First-principles data

- PuSb in Fm-3m, (001) surface, 6.2 Å film: WC density of states N(E) averaged over approximately EF ± 0.2 eV 4.908 states/eV per atom, spin polarization near the Fermi level 96.26 %, maximum atom-resolved spin moment 4.965 Bohr magnetons
- tetragonal Fe5Ir in P4/mmm: r2SCAN+rVV10 density of states N(E) averaged over approximately EF ± 0.2 eV 0.483 states/eV per atom, spin polarization near the Fermi level -34.25 %, maximum atom-resolved spin moment 3.081 Bohr magnetons
- tetragonal VPt (110) surface in P4/mmm, 9.4-Å-thick slab: DFT (r2SCAN) density of states N(E) averaged over approximately EF ± 0.2 eV 1.027 states/eV per atom
- monoclinic Ta2Mo3S5Se5 in Cm, nanosheet, 1L nanosheet: DFT (r2SCAN) density of states N(E) averaged over approximately EF ± 0.2 eV 0.393 states/eV per atom
- monoclinic TaPtSe2Te2 in Pm, nanosheet, 1L nanosheet: optB88-vdW (remark: doubtful: the average over energy may be far from the value at the Fermi level itself, and can even change the other way) density of states N(E) averaged over approximately EF ± 0.2 eV 0.590 states/eV per atom
- tetragonal CaAg2Zn2 (100) surface in I4/mmm, 6.2-Å-thick slab: DFT (r2SCAN) density of states N(E) averaged over approximately EF ± 0.2 eV 0.410 states/eV per atom
- monoclinic MnV2S6 in C2/m, nanosheet, 1L nanosheet: DFT-LDA density of states N(E) averaged over approximately EF ± 0.2 eV 0.697 states/eV per atom, maximum atom-resolved spin moment 0.000 Bohr magnetons
- trigonal TiTaW (11-20) surface in P3m1, 11.3-Å-thick slab: DFT (PBEsol) density of states N(E) averaged over approximately EF ± 0.2 eV 1.178 states/eV per atom
- monoclinic Pt3Si (010) surface, 3.9-Å-thick slab: DFT (PBEsol) density of states N(E) averaged over approximately EF ± 0.2 eV 0.726 states/eV per atom
- In2AuCoSb2, (11-20) film, about 9 Å thick (on the ordered crystal's own axes), with Ag for the outermost In: hybrid DFT (HSE06) density of states N(E) averaged over approximately EF ± 0.2 eV 0.290 states/eV per atom, spin polarization near the Fermi level 2.54 %, maximum atom-resolved spin moment 1.956 Bohr magnetons
- monoclinic Ti2Pt3Zn (100) surface in C2/m, 8.2-Å-thick slab: DFT (PBEsol) density of states N(E) averaged over approximately EF ± 0.2 eV 0.747 states/eV per atom, spin polarization near the Fermi level 12.98 %, maximum atom-resolved spin moment 0.252 Bohr magnetons
- HfZrCoAs, (100) film, about 10 Å thick (on the ordered crystal's own axes): DFT (r2SCAN) density of states N(E) averaged over approximately EF ± 0.2 eV 0.681 states/eV per atom
- Hf3Mn2Fe in P4/mmm, (101) surface, 11.8 Å film: hybrid DFT (HSE06) density of states N(E) averaged over approximately EF ± 0.2 eV 0.320 states/eV per atom, spin polarization near the Fermi level -30.37 %, maximum atom-resolved spin moment 4.204 Bohr magnetons
- tetragonal ZrCuGe (001) surface in P4/nmm, 6.7-Å-thick slab: hybrid DFT (HSE06) density of states N(E) averaged over approximately EF ± 0.2 eV 0.624 states/eV per atom
- Hf2WIrO8 in Cmm2, (010) surface, 10.2 Å film: DFT (PBEsol) density of states N(E) averaged over approximately EF ± 0.2 eV 0.191 states/eV per atom
- NiAu3 in P4/mmm, (110) surface, 4.1 Å film: HSE03 density of states N(E) averaged over approximately EF ± 0.2 eV 0.339 states/eV per atom, spin polarization near the Fermi level -3.96 %, maximum atom-resolved spin moment 0.990 Bohr magnetons
- orthorhombic AuAl (010) surface in Pnma, 8.8-Å-thick slab: LDA+SOC (remark: doubtful) density of states N(E) averaged over approximately EF ± 0.2 eV 0.240 states/eV per atom
- monoclinic Zr5NO2 (100) surface in C2/c, 10.1-Å-thick slab: DFT (r2SCAN) density of states N(E) averaged over approximately EF ± 0.2 eV 0.821 states/eV per atom
- tetragonal Sc5RuAl4 (110) surface in P4/mmm, 7.0-Å-thick slab: DFT-LDA density of states N(E) averaged over approximately EF ± 0.2 eV 0.942 states/eV per atom
- monoclinic Ta2NiSi2 in C2/m: TASK density of states N(E) averaged over approximately EF ± 0.2 eV 0.138 states/eV per atom
- orthorhombic ScNiCu (100) surface in Cmcm, 7.9-Å-thick slab: HSEsol density of states N(E) averaged over approximately EF ± 0.2 eV 0.429 states/eV per atom
- monoclinic Ti2VC2 (001) surface in C2/m, 16.6-Å-thick slab: DFT (PBEsol) density of states N(E) averaged over approximately EF ± 0.2 eV 0.707 states/eV per atom
- orthorhombic TaNb2W2Mo (100) surface in Cmmm, 9.6-Å-thick slab: r2SCAN+SOC density of states N(E) averaged over approximately EF ± 0.2 eV 1.108 states/eV per atom
- NpB12 in Fm-3m, (001) surface, 3.7 Å film: DFT (PBEsol) density of states N(E) averaged over approximately EF ± 0.2 eV 0.717 states/eV per atom, spin polarization near the Fermi level 41.46 %
- trigonal Sc2AuGa3 (11-20) surface in P3m1, 10.8-Å-thick slab: DFT-LDA density of states N(E) averaged over approximately EF ± 0.2 eV 0.611 states/eV per atom
- cubic ordered Ba0.5Sr0.5 (001) surface in Fd-3m, 9.6-Å-thick slab: hybrid DFT (HSE06) (remark: doubtful) density of states N(E) averaged over approximately EF ± 0.2 eV 1.160 states/eV per atom
- hexagonal Pd3In (0001) surface in P63/mmc, 9.1-Å-thick slab: rVV10 (remark: doubtful) density of states N(E) averaged over approximately EF ± 0.2 eV 1.056 states/eV per atom
- monoclinic Nb2TiSe6 in C2/m, nanosheet, 1L nanosheet: MS-PBEl density of states N(E) averaged over approximately EF ± 0.2 eV 0.579 states/eV per atom
- hexagonal NiCu in P63/mmc: DFT (r2SCAN) density of states N(E) averaged over approximately EF ± 0.2 eV 0.844 states/eV per atom, Fermi velocity averaged over the Fermi surface 3.427 10⁵ m/s
- trigonal Ta2W (0001) surface in P-3m1, 8.5-Å-thick slab: TM density of states N(E) averaged over approximately EF ± 0.2 eV 1.027 states/eV per atom
- tetragonal Zr5Te4 (001) surface in I4/m, 5.7-Å-thick slab: DFT (r2SCAN) density of states N(E) averaged over approximately EF ± 0.2 eV 0.854 states/eV per atom
- cubic TaRu2In (110) surface in Fm-3m, 8.9-Å-thick slab: DFT (r2SCAN) (remark: doubtful) density of states N(E) averaged over approximately EF ± 0.2 eV 0.578 states/eV per atom